Calculated properties

- WMoSe₄, ultrathin sheet: PBEsol computed lowest direct bandgap 1.559 eV
- PdNi (space group Pm-3m): MEAM (force field) mean atomic volume 13 Å^3/atom
- Fe₂CoPd (space group P4/mmm): EAM (force field) lowest optical-branch frequency at the BZ center (negative for an imaginary mode) 127.7 cm⁻¹
- Ti₃GaN₄ (space group P3m1): SevenNet-l3i5 (machine-learned potential) mean atomic volume 12 Å^3/atom